According to DFT (r2SCAN), SiSn(11-20) surface (P3m1) (d_slab = 4.2 Å, hydrogen termination) has an ionization potential of 5.13 eV.

At the PW91 level, the (11-20) surface of InGaAlSb3 (P3m1) (4.4 Å film) shows an ionization potential of 4.96 eV.